Computed values

HfTaIr6 [P4/mmm]; r2SCAN; bulk elastic modulus: 325 GPa